With PBEsol at r2SCAN's lattice, we obtain for the Be–Te complex (Be_Ga–Te_As) in CuAu-I ordered InGaAs₂ (In/Ga ordered on alternating (001) planes (real alloy mostly random), charge state 0, Cs symmetry) a mean Be–As distance over 3 neighbors of the defect Be atom in a 64-site cell with one k-point of 2.286 Å.